HSE06 gives carbon ad-atom on a single freestanding sheet of 2H-phase WS2 (remark: the same atoms are lower as another defect; such sites, shapes and spins missed their lab check) a C atom height h relative to the outer atomic plane of the sheet at charge -1 of 1.68 Å and a Bader charge of the C atom in charge state -1 of -0.36 e.